Relaxed structures from a DFT study of Ga on Si's site at the Frank partial of vacancy type in Si (Fd-3m)

They can include metastable forms and reference structures, such as a clean host or a free molecule. Learned potentials proposed many of the starting structures, and made any amorphous part.

The defect in the dipole's cell (GaSi615), relaxed in r2SCAN:
616
Lattice="21.269 -20.057 -2.2998 19.0102 20.057 1.6686 0 0 15.3992" pbc="T T T"
Si 31.862 -7.051 -0.557
Si 34.041 -6.05 -0.586
Si 34.051 -3.658 -0.612
Si 29.583 -3.141 -0.608
Si 36.283 -2.788 -0.622
Si 23 -13.382 -0.361
Si 23.03 -11.031 -0.366
Si 29.716 -10.592 -0.447
Si 25.258 -10.157 -0.395
Si 25.291 -7.798 -0.395
Si 20.737 -7.299 -0.358
Si 27.479 -6.792 -0.435
Si 20.73 -4.992 -0.353
Si 27.509 -4.416 -0.419
Si 22.931 -4.213 -0.362
Si 18.595 -1.137 -0.366
Si 18.453 -17.276 -0.335
Si 20.722 -16.523 -0.343
Si 20.745 -14.173 -0.341
Si 16.185 -13.327 -0.305
Si 16.199 -10.964 -0.296
Si 18.482 -10.344 -0.33
Si 18.498 -8.025 -0.337
Si 14.019 -6.886 -0.295
Si 14.034 -4.551 -0.331
Si 16.341 -4.173 -0.345
Si 22.759 -1.933 -0.292
Si 11.76 -9.722 -0.198
Si 11.728 -7.332 -0.165
Si 24.867 -1.108 -0.218
Si 7.359 -6.054 -0.085
Si 24.846 1.158 -0.122
Si 7.391 -3.636 -0.044
Si 9.661 -2.888 -0.048
Si 2.821 -0.38 0.042
Si 27.124 1.398 0.04
Si 7.313 0.442 0.129
Si 9.549 -0.348 0.241
Si 30.728 0.371 1.068
Si 32.965 -0.423 1.19
Si 30.734 -3.888 1.318
Si 32.913 -2.862 1.305
Si 13.177 -1.369 1.275
Si 39.703 -0.378 1.304
Si 37.455 0.396 1.278
Si 30.723 -6.317 1.371
Si 15.456 -1.14 1.434
Si 30.604 2.924 1.368
Si 32.885 3.649 1.355
Si 32.92 6.069 1.401
Si 26.372 -13.252 1.536
Si 26.4 -10.876 1.525
Si 28.579 -9.874 1.484
Si 28.616 -7.484 1.478
Si 24.125 -7.135 1.538
Si 26.312 -3.856 1.529
Si 15.433 1.126 1.53
Si 28.554 7.361 1.488
Si 28.518 9.744 1.522
Si 21.87 -17.285 1.578
Si 24.126 -16.487 1.57
Si 17.319 -14.127 1.612
Si 24.145 -14.124 1.561
Si 19.597 -13.424 1.588
Si 19.624 -11.085 1.59
Si 21.878 -10.316 1.564
Si 15.109 -10.101 1.637
Si 21.898 -7.983 1.563
Si 15.106 -7.756 1.625
Si 17.396 -7.246 1.591
Si 17.418 -4.948 1.581
Si 24.124 -4.808 1.554
Si 19.636 -4.228 1.575
Si 12.966 -3.658 1.592
Si 19.609 -1.922 1.568
Si 21.751 -1.148 1.629
Si 17.541 1.95 1.605
Si 26.264 6.907 1.62
Si 24.082 10.98 1.617
Si 24.094 13.342 1.625
Si 12.834 -10.653 1.71
Si 26.073 -1.567 1.712
Si 21.702 1.153 1.68
Si 17.359 4.229 1.679
Si 23.936 4.194 1.672
Si 12.775 4.422 1.738
Si 26.235 4.573 1.661
Si 19.558 5.008 1.671
Si 19.548 7.315 1.677
Si 14.993 7.809 1.714
Si 21.787 8.041 1.657
Si 15.025 10.168 1.715
Si 21.8 10.36 1.651
Si 17.252 11.045 1.686
Si 17.281 13.397 1.682
Si 19.536 14.189 1.662
Si 19.564 16.539 1.668
Si 21.837 17.293 1.66
Si 8.412 -6.996 1.825
Si 10.658 -6.373 1.785
Si 10.661 -3.953 1.835
Si 23.845 1.921 1.782
Si 12.804 6.8 1.753
Si 10.567 10.601 1.767
Si 3.977 -3.55 1.91
Si 6.247 -2.801 1.898
Si 3.998 2.803 1.943
Si 10.694 3.148 1.931
Si 6.233 3.664 1.934
Si 6.243 6.058 1.909
Si 8.42 7.06 1.876
Si 6.197 -0.387 2.028
Si 27.686 0.14 2.02
Si 3.959 0.41 1.979
Si 10.567 0.681 2.222
Si 29.723 -0.667 2.942
Si 12.607 -0.118 3.143
Si 34.079 0.406 3.141
Si 34.047 -3.649 3.234
Si 29.592 -3.133 3.236
Si 36.282 -2.786 3.227
Si 36.317 -0.392 3.193
Si 31.863 -7.051 3.294
Si 34.039 -6.045 3.261
Si 34.028 2.821 3.267
Si 36.302 3.566 3.26
Si 29.626 3.969 3.34
Si 31.868 7.014 3.345
Si 29.717 -10.592 3.402
Si 27.481 -6.788 3.415
Si 27.511 -4.41 3.43
Si 16.452 -1.903 3.379
Si 14.225 1.583 3.45
Si 29.622 6.391 3.385
Si 18.44 -17.276 3.511
Si 20.715 -16.523 3.503
Si 20.744 -14.173 3.508
Si 22.999 -13.382 3.488
Si 16.185 -13.327 3.546
Si 23.03 -11.03 3.484
Si 18.481 -10.344 3.52
Si 25.258 -10.156 3.455
Si 18.497 -8.025 3.513
Si 25.291 -7.796 3.455
Si 20.737 -7.299 3.492
Si 20.729 -4.993 3.497
Si 14.034 -4.552 3.519
Si 16.34 -4.173 3.505
Si 22.929 -4.214 3.489
Si 18.595 -1.138 3.483
Si 18.546 1.163 3.534
Si 25.177 7.774 3.548
Si 25.171 10.119 3.535
Si 27.445 10.674 3.462
Si 16.199 -10.964 3.555
Si 14.018 -6.886 3.555
Si 22.756 -1.934 3.558
Si 24.864 -1.111 3.632
Si 20.689 1.938 3.596
Si 27.319 3.68 3.582
Si 13.975 3.869 3.638
Si 20.646 4.244 3.595
Si 16.163 4.822 3.613
Si 22.862 4.965 3.594
Si 16.16 7.149 3.631
Si 22.887 7.264 3.581
Si 18.386 7.998 3.606
Si 18.403 10.33 3.606
Si 13.884 10.886 3.646
Si 20.657 11.102 3.58
Si 13.911 13.262 3.636
Si 20.682 13.44 3.582
Si 16.137 14.138 3.611
Si 22.959 14.143 3.558
Si 16.157 16.502 3.603
Si 18.415 17.302 3.596
Si 11.76 -9.721 3.653
Si 11.728 -7.332 3.685
Si 24.838 1.156 3.729
Si 11.668 7.495 3.691
Si 11.705 9.885 3.686
Si 7.358 -6.05 3.765
Si 7.391 -3.633 3.806
Si 9.661 -2.888 3.802
Si 9.55 3.895 3.85
Si 9.562 6.327 3.8
Si 2.821 -0.38 3.892
Si 0.573 0.395 3.868
Si 27.116 1.388 3.893
Si 7.369 2.878 3.862
Si 7.313 0.441 3.978
Si 9.549 -0.348 4.091
Si 30.73 0.365 4.928
Si 32.967 -0.425 5.044
Si 13.178 -1.369 5.125
Si 37.454 0.396 5.13
Si 30.723 -6.315 5.219
Si 30.734 -3.883 5.168
Si 32.915 -2.862 5.158
Si 39.703 -0.378 5.154
Si 30.617 2.908 5.219
Si 32.889 3.651 5.215
Si 28.579 -9.874 5.333
Si 28.617 -7.483 5.328
Si 15.456 -1.14 5.284
Si 32.92 6.071 5.256
Si 28.556 7.349 5.335
Si 21.869 -17.285 5.423
Si 24.126 -16.487 5.416
Si 24.145 -14.123 5.41
Si 19.597 -13.424 5.438
Si 26.372 -13.252 5.386
Si 19.624 -11.085 5.44
Si 26.4 -10.875 5.374
Si 21.878 -10.316 5.413
Si 21.898 -7.983 5.412
Si 17.396 -7.246 5.441
Si 24.125 -7.135 5.387
Si 17.417 -4.948 5.43
Si 24.124 -4.808 5.404
Si 19.636 -4.228 5.425
Si 26.313 -3.856 5.379
Si 12.966 -3.658 5.442
Si 19.607 -1.922 5.418
Si 15.433 1.126 5.38
Si 28.52 9.739 5.367
Si 17.319 -14.127 5.464
Si 15.109 -10.101 5.488
Si 15.106 -7.756 5.475
Si 21.75 -1.148 5.479
Si 21.7 1.153 5.531
Si 17.541 1.95 5.455
Si 17.355 4.229 5.529
Si 23.945 4.191 5.515
Si 26.252 4.568 5.507
Si 19.552 5.008 5.521
Si 26.265 6.903 5.467
Si 19.547 7.315 5.527
Si 21.785 8.043 5.507
Si 21.799 10.361 5.5
Si 17.252 11.045 5.536
Si 24.08 10.982 5.466
Si 24.094 13.344 5.475
Si 17.281 13.397 5.532
Si 19.536 14.189 5.512
Si 19.564 16.539 5.518
Si 21.837 17.293 5.511
Si 12.834 -10.653 5.561
Si 10.658 -6.373 5.635
Si 26.07 -1.568 5.563
Si 23.843 1.919 5.635
Si 12.775 4.421 5.588
Si 12.804 6.8 5.603
Si 14.994 7.808 5.564
Si 15.025 10.167 5.565
Si 10.568 10.601 5.617
Si 8.411 -6.995 5.671
Si 10.661 -3.953 5.684
Si 6.248 -2.801 5.749
Si 8.421 7.06 5.726
Si 3.977 -3.55 5.76
Si 3.96 0.41 5.829
Si 4.001 2.803 5.793
Si 10.694 3.147 5.782
Si 6.235 3.664 5.784
Si 6.244 6.059 5.759
Si 6.198 -0.388 5.878
Si 27.685 0.136 5.875
Si 10.568 0.681 6.072
Si 29.721 -0.668 6.802
Si 36.316 -0.393 7.045
Si 12.607 -0.119 6.993
Si 34.077 0.405 6.998
Si 31.864 -7.053 7.14
Si 34.04 -6.045 7.111
Si 34.048 -3.649 7.087
Si 29.593 -3.136 7.088
Si 36.282 -2.787 7.078
Si 34.028 2.82 7.128
Si 36.302 3.566 7.112
Si 16.452 -1.903 7.229
Si 29.626 3.968 7.18
Si 29.621 6.391 7.236
Si 31.868 7.013 7.2
Si 20.721 -16.523 7.349
Si 23 -13.382 7.337
Si 23.031 -11.03 7.333
Si 29.717 -10.592 7.251
Si 25.259 -10.156 7.304
Si 25.292 -7.796 7.304
Si 20.737 -7.299 7.342
Si 27.481 -6.789 7.265
Si 20.729 -4.992 7.347
Si 27.511 -4.41 7.28
Si 22.929 -4.214 7.338
Si 18.595 -1.137 7.334
Si 14.225 1.583 7.3
Si 27.445 10.675 7.307
Si 18.452 -17.276 7.357
Si 20.745 -14.172 7.358
Si 16.184 -13.328 7.398
Si 16.199 -10.965 7.405
Si 18.481 -10.344 7.37
Si 18.497 -8.025 7.363
Si 14.018 -6.886 7.405
Si 14.034 -4.551 7.368
Si 16.34 -4.173 7.355
Si 22.754 -1.935 7.408
Si 18.545 1.163 7.384
Si 20.687 1.938 7.447
Si 27.32 3.677 7.434
Si 20.646 4.244 7.44
Si 22.862 4.965 7.434
Si 22.887 7.264 7.428
Si 25.177 7.774 7.396
Si 25.171 10.118 7.382
Si 20.657 11.101 7.431
Si 20.682 13.44 7.433
Si 22.959 14.143 7.408
Si 18.414 17.302 7.446
Si 11.76 -9.722 7.505
Si 11.728 -7.332 7.535
Si 24.862 -1.111 7.484
Si 13.975 3.869 7.489
Si 16.163 4.821 7.465
Si 16.161 7.148 7.481
Si 11.669 7.493 7.54
Si 18.386 7.998 7.457
Si 11.706 9.883 7.535
Si 18.404 10.33 7.456
Si 13.884 10.888 7.495
Si 13.91 13.265 7.483
Si 16.137 14.139 7.46
Si 16.156 16.503 7.452
Si 7.359 -6.054 7.615
Si 24.839 1.156 7.581
Si 9.562 6.326 7.65
Si 7.391 -3.636 7.656
Si 9.661 -2.889 7.652
Si 2.821 -0.38 7.742
Si 0.573 0.395 7.718
Si 27.118 1.385 7.749
Si 7.369 2.878 7.713
Si 9.55 3.895 7.7
Si 7.313 0.442 7.829
Si 9.549 -0.348 7.941
Si 30.722 0.366 8.788
Si 32.963 -0.425 8.9
Si 30.737 -3.894 9.016
Si 32.914 -2.864 9.01
Si 13.177 -1.369 8.975
Si 39.704 -0.379 9.003
Si 37.456 0.396 8.981
Si 30.725 -6.322 9.065
Si 15.456 -1.14 9.134
Si 30.605 2.919 9.069
Si 32.886 3.647 9.075
Si 32.919 6.067 9.11
Si 26.372 -13.253 9.235
Si 26.4 -10.876 9.224
Si 28.579 -9.875 9.182
Si 28.617 -7.486 9.177
Si 24.125 -7.135 9.237
Si 26.312 -3.856 9.23
Si 15.433 1.126 9.23
Si 28.554 7.362 9.183
Si 28.517 9.745 9.211
Si 21.866 -17.285 9.275
Si 24.123 -16.487 9.268
Si 17.322 -14.127 9.314
Si 24.144 -14.124 9.26
Si 19.597 -13.424 9.287
Si 19.626 -11.085 9.289
Si 21.879 -10.315 9.263
Si 15.109 -10.101 9.338
Si 21.899 -7.983 9.262
Si 15.106 -7.756 9.324
Si 17.397 -7.246 9.291
Si 17.417 -4.947 9.28
Si 24.124 -4.808 9.253
Si 19.637 -4.228 9.275
Si 12.966 -3.659 9.292
Si 19.608 -1.922 9.268
Si 21.751 -1.148 9.33
Si 17.541 1.95 9.306
Si 26.264 6.905 9.314
Si 24.082 10.98 9.316
Si 24.094 13.342 9.324
Si 12.835 -10.658 9.411
Si 26.07 -1.567 9.413
Si 21.702 1.153 9.38
Si 17.359 4.229 9.379
Si 23.936 4.194 9.358
Si 12.775 4.421 9.438
Si 26.238 4.571 9.352
Si 19.558 5.008 9.371
Si 19.548 7.314 9.377
Si 14.993 7.808 9.413
Si 21.787 8.041 9.357
Si 15.025 10.167 9.414
Si 21.8 10.36 9.35
Si 17.252 11.045 9.386
Si 17.281 13.397 9.382
Si 19.536 14.189 9.362
Si 19.564 16.539 9.368
Si 21.837 17.293 9.36
Si 8.412 -6.999 9.523
Si 10.658 -6.374 9.485
Si 10.661 -3.954 9.534
Si 23.844 1.922 9.485
Si 12.804 6.8 9.453
Si 10.568 10.6 9.465
Si 3.977 -3.551 9.61
Si 6.248 -2.802 9.598
Si 3.998 2.803 9.643
Si 10.694 3.147 9.632
Si 6.233 3.664 9.634
Si 6.243 6.058 9.608
Si 8.421 7.059 9.575
Si 6.197 -0.388 9.728
Si 27.691 0.131 9.731
Si 3.96 0.409 9.678
Si 10.567 0.681 9.922
Si 29.72 -0.7 10.656
Si 12.607 -0.119 10.843
Si 34.051 -3.658 10.934
Si 29.589 -3.152 10.93
Si 36.283 -2.788 10.927
Si 36.315 -0.394 10.893
Si 34.077 0.406 10.852
Si 31.862 -7.051 10.993
Si 34.041 -6.051 10.958
Si 34.047 2.825 10.983
Si 36.312 3.564 10.952
Si 29.614 3.989 11.02
Si 29.716 -10.592 11.102
Si 27.479 -6.793 11.115
Si 27.509 -4.417 11.13
Si 16.452 -1.903 11.079
Si 29.615 6.391 11.07
Si 31.866 7.009 11.053
Si 18.443 -17.276 11.21
Si 20.716 -16.524 11.202
Si 20.744 -14.174 11.208
Si 22.999 -13.383 11.188
Si 16.188 -13.317 11.246
Si 23.03 -11.031 11.183
Si 18.486 -10.339 11.219
Si 25.258 -10.157 11.154
Si 18.501 -8.021 11.212
Si 25.291 -7.799 11.154
Si 20.739 -7.296 11.192
Si 20.731 -4.99 11.197
Si 14.034 -4.552 11.219
Si 16.341 -4.174 11.204
Si 22.931 -4.212 11.188
Si 18.595 -1.138 11.184
Si 18.546 1.163 11.234
Si 14.225 1.583 11.15
Si 25.179 7.772 11.247
Si 25.173 10.117 11.233
Si 27.447 10.669 11.16
Si 16.206 -10.958 11.254
Si 14.018 -6.887 11.255
Si 22.758 -1.933 11.259
Si 24.866 -1.107 11.335
Si 20.689 1.938 11.297
Si 27.321 3.693 11.267
Si 13.976 3.869 11.338
Si 20.652 4.245 11.293
Si 16.164 4.822 11.314
Si 22.87 4.964 11.289
Si 16.161 7.149 11.331
Si 22.889 7.263 11.279
Si 18.387 7.998 11.306
Si 18.404 10.33 11.306
Si 13.884 10.886 11.344
Si 20.657 11.101 11.28
Si 13.911 13.262 11.332
Si 20.683 13.439 11.282
Si 16.137 14.138 11.31
Si 22.96 14.142 11.258
Si 16.157 16.502 11.303
Si 18.415 17.301 11.295
Si 11.761 -9.723 11.353
Si 11.727 -7.333 11.385
Si 24.849 1.16 11.427
Si 11.668 7.495 11.39
Si 11.705 9.885 11.385
Si 7.359 -6.054 11.465
Si 7.391 -3.636 11.506
Si 9.661 -2.889 11.501
Si 9.549 3.895 11.55
Si 9.561 6.327 11.5
Si 2.821 -0.38 11.592
Si 0.573 0.394 11.568
Si 27.128 1.399 11.593
Si 7.367 2.878 11.562
Si 7.313 0.441 11.678
Si 9.549 -0.348 11.79
Si 30.728 0.335 12.618
Si 32.959 -0.453 12.741
Si 13.177 -1.369 12.825
Si 37.454 0.395 12.83
Si 30.722 -6.315 12.919
Si 30.733 -3.885 12.87
Si 32.923 -2.877 12.858
Si 39.703 -0.378 12.853
Ga 30.611 2.882 12.921
Si 32.912 3.649 12.917
Si 28.579 -9.875 13.033
Si 28.617 -7.485 13.028
Si 15.456 -1.14 12.984
Si 32.934 6.059 12.955
Si 28.56 7.345 13.035
Si 21.866 -17.285 13.125
Si 24.123 -16.487 13.118
Si 24.144 -14.124 13.11
Si 19.597 -13.424 13.138
Si 26.372 -13.253 13.086
Si 19.626 -11.085 13.139
Si 26.4 -10.876 13.074
Si 21.879 -10.315 13.113
Si 21.899 -7.983 13.112
Si 17.397 -7.246 13.14
Si 24.125 -7.135 13.087
Si 17.418 -4.947 13.13
Si 24.126 -4.807 13.103
Si 19.637 -4.228 13.125
Si 26.314 -3.853 13.079
Si 12.966 -3.659 13.142
Si 19.609 -1.921 13.118
Si 15.433 1.126 13.08
Si 28.521 9.733 13.066
Si 17.321 -14.127 13.161
Si 15.109 -10.1 13.186
Si 15.106 -7.756 13.175
Si 21.752 -1.147 13.179
Si 21.705 1.154 13.229
Si 17.541 1.95 13.155
Si 17.359 4.229 13.229
Si 23.952 4.194 13.214
Si 26.258 4.569 13.205
Si 19.558 5.008 13.221
Si 26.268 6.904 13.166
Si 19.549 7.314 13.227
Si 21.788 8.041 13.207
Si 21.801 10.36 13.2
Si 17.252 11.044 13.235
Si 24.083 10.98 13.166
Si 24.094 13.342 13.174
Si 17.281 13.397 13.232
Si 19.536 14.188 13.212
Si 19.564 16.539 13.218
Si 21.837 17.293 13.21
Si 12.835 -10.658 13.259
Si 10.658 -6.374 13.335
Si 26.08 -1.562 13.262
Si 23.849 1.922 13.332
Si 12.775 4.422 13.288
Si 12.804 6.8 13.303
Si 14.993 7.808 13.263
Si 15.025 10.168 13.264
Si 10.567 10.601 13.316
Si 8.413 -7 13.373
Si 10.661 -3.954 13.384
Si 6.247 -2.802 13.448
Si 8.42 7.06 13.426
Si 3.977 -3.551 13.46
Si 3.959 0.41 13.528
Si 3.998 2.803 13.492
Si 10.693 3.148 13.481
Si 6.232 3.664 13.483
Si 6.242 6.058 13.458
Si 6.197 -0.388 13.578
Si 27.699 0.142 13.571
Si 10.567 0.681 13.772
Si 29.729 -0.689 14.487
Si 36.313 -0.393 14.742
Si 12.607 -0.118 14.693
Si 34.075 0.406 14.684
Si 34.05 2.824 14.814
Si 36.314 3.563 14.82
Si 16.452 -1.903 14.929
Si 29.605 3.989 14.894
Si 31.865 7.01 14.89
Si 14.225 1.583 15
Si 29.614 6.39 14.95
Si 27.447 10.669 15.009
Si 18.547 1.164 15.083
Si 20.69 1.938 15.145
Si 20.652 4.245 15.142
Si 22.87 4.964 15.137
Si 22.889 7.263 15.129
Si 25.179 7.773 15.096
Si 25.173 10.117 15.084
Si 20.657 11.101 15.13
Si 20.683 13.439 15.132
Si 22.96 14.142 15.107
Si 18.414 17.302 15.145
Si 27.317 3.697 15.151
Si 13.976 3.869 15.188
Si 16.164 4.822 15.163
Si 16.161 7.149 15.181
Si 11.668 7.495 15.24
Si 18.387 7.998 15.156
Si 11.705 9.885 15.236
Si 18.404 10.33 15.156
Si 13.884 10.887 15.195
Si 13.91 13.264 15.183
Si 16.136 14.138 15.16
Si 16.157 16.501 15.152
Si 9.561 6.327 15.35
Si 0.573 0.394 15.417
Si 7.367 2.878 15.412
Si 9.549 3.895 15.399
